{"compound": "Co2InZr", "space_group": "#225", "method": "PBE", "magnetic moment per atom [μB/atom]": 0.3}
{"compound": "Au2O", "space_group": "Fd-3m", "system": "no spin", "method": "PBE", "formation energy per atom [eV per atom]": 0.2}
{"compound": "NaMnVO4", "space_group": "Cc", "method": "PBE+U", "formation energy per atom [eV per atom]": -2.3}
{"compound": "K2MnO7V2", "space_group": "#113", "method": "r2SCAN+U", "remark": "the magnetic order is undecided", "maximum local magnetic moment [Bohr magnetons]": 4.01, "saturation magnetization [T]": 0.00, "energy change from FM to the most stable non-FM ordering [meV per magnetic atom]": -1}
{"compound": "CrO6RuSr2", "space_group": "#127", "method": "r²SCAN", "average volume per atom [A^3/atom]": 12}
{"compound": "F4FeLi", "space_group": "#65", "method": "HSE06", "lowering of the HSE06 energy gap when all spins are set parallel [eV]": 0.56, "HSE06 electronic gap with all magnetic moments aligned parallel [eV]": 4.21}
{"compound": "ZrC", "space_group": "P63/mmc", "method": "PBE", "formation energy per atom [eV per atom]": -0.7, "expt.": "ZrC (Fm-3m): formation enthalpy -48.5 kcal/mol (298 K)"}
{"compound": "SnTi2", "space_group": "#194", "method": "r²SCAN", "crystal density [g cm⁻³]": 6.52, "cohesive energy [eV per atom]": 4.58, "electronic density of states at the Fermi level N(EF) [per eV per atom]": 0.26}
{"compound": "Pt3S2Zn2", "space_group": "#166", "method": "r²SCAN", "B0 [GPa]": 108}
{"compound": "silver bismuth telluride", "space_group": "#166", "method": "HSE06", "formation energy per atom [eV per atom]": -0.2}
{"compound": "Mn5NbO12", "space_group": "#12", "method": "r²SCAN", "average volume per atom [A^3/atom]": 10}
{"compound": "Cl2Cs2I2Sr", "space_group": "#139", "method": "DD-r2SCANH with spin-orbit coupling", "minimum direct energy gap less the fundamental gap with the dielectric-dependent hybrid DD-r²SCANH [eV]": 0.00}